Simulation summary

an O dangling bond (backed by one Si) near the interface of SiO2 on Si(110), 5.8 Å into the amorphous SiO2 from interface 1 by HSE06 (remark: one site in one model; one charge is only metastable; this method missed its lab check) => defect level (0/-1) above E_V of silicon -0.41 eV, E_CBM(Si) − ε(0/-1) 1.54 eV, E(0/-1) − E_V, with E_V of amorphous SiO2 3.13 eV, E_C − E_t (0/-1, a-SiO2) 4.34 eV